## BaMgSe2O8 in R-3
HSE06 results
remark: doubtful
hole mass (harmonic mean over directions): 2.711 m_e

## ZrSe2Cl2 in C2/m, No. 12
TASK results
remark: doubtful
hole mass (harmonic mean over directions): 1.626 m_e

## ordered Mg0.2Zn0.8Se0.2Te0.5S0.3 in Pm, No. 6
PBEsol+D3(BJ) results
hole mass (harmonic mean over directions): 0.291 m_e

## Ta3V3N10 (tantalum vanadium nitride) in Amm2, No. 38
rMS-RPBEl results
hole mass (harmonic mean over directions): 0.433 m_e

## neptunyl fluoride in R-3m, No. 166, two-dimensional (2D) nanosheet, 3-layer
HSE06+D3(BJ) results
hole mass (harmonic mean over directions): 5.274 m_e
largest spin moment on one atom: 0.816 μB

## ordered In0.25Ga0.75Te0.25Se0.75 in Cm, No. 8, two-dimensional (2D) nanosheet, 2-layer
rVV10 results
hole mass (harmonic mean over directions): 0.266 m_e

## LiBa2AlS4 in P21/m
PBEsol results
hole mass (harmonic mean over directions): 0.696 m_e
shear modulus (Hill average): 21.34 GPa
Young's modulus (Hill average): 55.53 GPa
Poisson's ratio (Hill average): 0.301
longitudinal speed of sound in a polycrystal: 4.463 km/s

## BaSrCa2Sb2O in I4mm, No. 107
PBEsol results
hole mass (harmonic mean over directions): 0.188 m_e
shear modulus (Hill average): 29.38 GPa
Young's modulus (Hill average): 72.32 GPa
elastic constant C11: 90.44 GPa
elastic constant C12: 32.78 GPa

## Rb2KCu3AsP in R3m, No. 160
PBEsol results
hole mass (harmonic mean over directions): 1.069 m_e
shear modulus (Hill average): 8.59 GPa
Young's modulus (Hill average): 23.17 GPa
highest zone-centre vibration of the computed cell: 361.0 cm⁻¹
energy of mixing from Rb2KCu3As2 and Rb2KCu3P2 in the R-3m structure: 0.007 meV/atom
Poisson's ratio (Hill average): 0.348

## ordered Mg0.25Cd0.25Zn0.25Hg0.25S in I-4, No. 82
PBEsol results
hole mass (harmonic mean over directions): 0.423 m_e
shear modulus (Hill average): 20.48 GPa
Young's modulus (Hill average): 55.52 GPa
highest zone-centre vibration of the computed cell: 351.3 cm⁻¹
energy of mixing from MgCdHg2S4 and MgCdZn2S4 in the I-42m structure: -3.977 meV/atom
Poisson's ratio (Hill average): 0.356

## Cs3K3TeS2Se3 in R3
PBEsol results
remark: doubtful
hole mass (harmonic mean over directions): 2.814 m_e

## ordered MgGe0.5Si0.5O3 in P2_1/c, No. 14
r2SCAN results
hole mass (harmonic mean over directions): 1.571 m_e